First-principles data

rhombohedral Ti2BTe [No. 166], lattice fixed to that of Hf2BTe | HSE06 (remark: without LO-TO splitting) | highest phonon wavenumber at q = 0 (without LO–TO splitting) 462 1/cm
trigonal CdZn5Se3Te3 [No. 156] | PBEsol (remark: without LO-TO splitting) | highest phonon wavenumber at q = 0 (without LO–TO splitting) 230 1/cm
orthorhombic Cd2Be3S3Se2 [No. 44] | PET-OMAD-S (machine-learned potential) (remark: without LO-TO splitting) | highest phonon wavenumber at q = 0 (without LO–TO splitting) 570 1/cm
TaNb2Au3 [P4/mmm] | MACE-MPA-0 (machine-learned potential) (remark: without LO-TO splitting) | highest phonon wavenumber at q = 0 (without LO–TO splitting) 171 1/cm
anti-CdCl2-type diyttrium carbide, applied [11-20]–[1-100] shear of +4.5% | PBEsol (remark: without LO-TO splitting) | highest phonon wavenumber at q = 0 (without LO–TO splitting) 408 1/cm
rhombohedral Al5P3Sb2 [No. 160] | PET-OMat-S (machine-learned potential) (remark: without LO-TO splitting) | highest phonon wavenumber at q = 0 (without LO–TO splitting) 428 1/cm
orthorhombic TlSbS3 [No. 36] | r2SCAN+D3(BJ) (remark: without LO-TO splitting) | highest phonon wavenumber at q = 0 (without LO–TO splitting) 298 1/cm
LiBaOH [P4/nmm] | PBEsol (remark: without LO-TO splitting) | highest phonon wavenumber at q = 0 (without LO–TO splitting) 907 1/cm